DFT results

Crystal & Space group & Theory & Atomic volume [Å³ per atom] \\
\hline
aluminum boride AlB8 & R-3m & r²SCAN & 7.3 \\
triiron aluminide & Fm-3m & r²SCAN & 12.1 \\
intermetallic NiPd8Be7 & Pm-3m & r²SCAN & 11.4 \\
CrVO5P & C2/c & r²SCAN & 10.9 \\